{"compound": "bcc Ti", "method": "DFT (PBEsol)", "remark": "doubtful: the cell is unstable against strain in DFT", "elastic constant C11 [GPa]": 99.89, "elastic constant C12 [GPa]": 119.5, "elastic constant C44 [GPa]": 40.06}
{"compound": "In2AsSb", "space_group": "#115", "method": "RPBE", "heat of formation [eV/atom]": -0.20}
{"compound": "ZrHfPbSrO6", "space_group": "#160", "method": "DFT (PBE)", "lattice constant a [angstrom]": 5.888, "c [angstrom]": 14.61, "mass density [g cm⁻³]": 7.505, "average nearest-neighbour interatomic distance [angstrom]": 2.155}
{"compound": "BiMn2As", "space_group": "#187", "method": "SevenNet-l3i5 (machine-learned potential)", "remark": "without LO-TO splitting", "maximum zone-center phonon frequency (no LO-TO splitting) [cm-1]": 222}
{"compound": "Ti4H5", "space_group": "#111", "system": "under biaxial strain of +3% in the (001) plane", "method": "CHGNet 0.3.0 (machine-learned potential)", "atomic volume [Å³ per atom]": 9.1}
{"compound": "Sn2Ge3Si3", "space_group": "Pm", "method": "DFT (PBE)", "remark": "without LO-TO splitting", "maximum zone-center phonon frequency (no LO-TO splitting) [cm-1]": 394}
{"compound": "Ca2ScNbO6", "space_group": "P4/mmm", "system": "on the lattice of Sr2ScNbO6", "method": "DFT (r2SCAN)", "remark": "doubtful", "hole effective mass (harmonic mean over directions) [m0]": 1.403}
{"compound": "GeSi3O8", "space_group": "#5", "system": "ε_[010] = -0.8%, uniaxial", "method": "HSE06@PBE", "computed energy gap [eV]": 6.84}